Computed values

formula  symmetry  method  remark  bulk modulus B0 [GPa]
Ba2BiNbO6  C2/m  GGA-PBEsol  -  132
ordered CdSi0.5Ge0.5P2  I-4  HSE  -  79
CaPt2GeSi  P4/nmm  GGA-PBEsol  -  129
Sr4Ir3PtSi4  I-42m  PET-MAD-S 1.6 (machine-learned potential)  -  36
V3Mn2Fe  P4/mmm  GGA-PBEsol  -  259
Ga3AlN3P  R3m  GGA-PBEsol  -  149
Ti8CuNi2Pt  I4/mmm  GGA-PBEsol  -  156
Hf4MoWSi4  P4/m  HSE  -  189
SrMgAg2Ga2  P-3m1  PET-OMat-S (machine-learned potential)  -  47
TaRh  P2/m  GGA-PBEsol  -  257
ordered Hg0.2Zn0.8Te  I-4m2  GGA-PBEsol  -  48
NbCr  Pm-3m  MACE-MPA-0 (machine-learned potential)  -  240
Cu2Pt2NiAl5  Amm2  r²SCAN  -  165
MnCr2TaO8  Cmmm  PET-OMat-S (machine-learned potential)  not the ground state  181
NaLa2TlSe4  P2/m  WC  -  40
ordered Zr0.5Ti0.5Se0.5Te1.5  Pm  rVV10  -  31
Cu7Al3  C2/m  EAM (force field)  -  152
MgY2Ni  P4/mmm  HSE  -  53
Ba2Au3Zn4Ge  P-4m2  HSEsol  -  66
Sc3SiSe2  Immm  PET-OMat-S (machine-learned potential)  -  79
Ca2Cu3Ga  P6_3/mmc  GGA-PBEsol  -  72
SrPt4Ga2  P4_2/mnm  GGA-PBEsol  -  160
Hf4ZrRh  P4/mmm  PET-OMat-S (machine-learned potential)  -  108
W2Co3Pt4  C2/m  GGA-PBEsol  -  289